Calculated properties

[MACE-MPA-0 (machine-learned potential)] AgInSn in P2/m (remark: without LO-TO splitting): highest zone-center phonon = 120 cm⁻¹
[DFT-PBEsol] Cs5CuBi2 in R-3m (remark: without LO-TO splitting): highest zone-center phonon = 215 cm⁻¹
[SevenNet-0 (machine-learned potential)] AgCuTl2Cl6 in I4/mmm (remark: without LO-TO splitting): highest zone-center phonon = 287 cm⁻¹
[MACE-MPA-0 (machine-learned potential)] VHfNbC3 in P3m1 (remark: without LO-TO splitting): highest zone-center phonon = 632 cm⁻¹
[DFT-PBEsol] Ba4SrAu in P21/m (remark: without LO-TO splitting): highest zone-center phonon = 99 cm⁻¹
[DFT-PBEsol] In2AlF6 in C2/m (remark: without LO-TO splitting): highest zone-center phonon = 587 cm⁻¹
[EAM (force field)] Co2PdNi5 in R3m (remark: without LO-TO splitting): highest zone-center phonon = 311 cm⁻¹
[DFT-PBEsol] AgIn4 in I4/m (remark: without LO-TO splitting): highest zone-center phonon = 120 cm⁻¹
[MACE-MPA-0 (machine-learned potential)] LaSc5Zn4 in P4/mmm (remark: without LO-TO splitting): highest zone-center phonon = 178 cm⁻¹
[DFT-PBEsol] In3Al2PSb4 in R3m (remark: without LO-TO splitting): highest zone-center phonon = 409 cm⁻¹
[DFT-PBEsol] Ga2AlAs3 in P31m (remark: without LO-TO splitting): highest zone-center phonon = 353 cm⁻¹
[PET-OMAD-S (machine-learned potential)] Sc3RuAg2 in P4/mmm (remark: without LO-TO splitting): highest zone-center phonon = 285 cm⁻¹
[MACE-MPA-0 (machine-learned potential)] Fe3CoNi3 in R3m (remark: without LO-TO splitting): highest zone-center phonon = 260 cm⁻¹
[DFT (LDA)] Ge2Bi2S5 in P-3m1 (remark: without LO-TO splitting): highest zone-center phonon = 276 cm⁻¹
[MACE-MPA-0 (machine-learned potential)] ordered Mg0.5Hg0.5O in C2/c (remark: without LO-TO splitting): highest zone-center phonon = 619 cm⁻¹
[MACE-MPA-0 (machine-learned potential)] ordered Cs0.5Na0.5CdSb in P-3m1 (remark: without LO-TO splitting): highest zone-center phonon = 165 cm⁻¹
[DFT-PBEsol] CdZn3Se2Te2 in P3m1 (remark: without LO-TO splitting): highest zone-center phonon = 222 cm⁻¹
[SevenNet-l3i5 (machine-learned potential)] Ti3Ta2C4 in C2/m (remark: without LO-TO splitting): highest zone-center phonon = 688 cm⁻¹
[DFT-PBEsol] FePdP in P4/nmm (remark: without LO-TO splitting): highest zone-center phonon = 443 cm⁻¹
[DFT-PBEsol] AuSn4Sb3 in Pmn2_1 (remark: without LO-TO splitting): highest zone-center phonon = 175 cm⁻¹
[PET-MAD-S 1.6 (machine-learned potential)] Zr4NbPd3 in P4/mmm (remark: without LO-TO splitting): highest zone-center phonon = 207 cm⁻¹
[DFT-r2SCAN] Nb2MoCo in Fm-3m (remark: without LO-TO splitting): highest zone-center phonon = 228 cm⁻¹
[PET-OMat-S (machine-learned potential)] CrRu2 in P6_3/mmc (remark: without LO-TO splitting): highest zone-center phonon = 277 cm⁻¹
[DFT-PBEsol] Ca3CuN2O in P4/mmm (remark: without LO-TO splitting): highest zone-center phonon = 687 cm⁻¹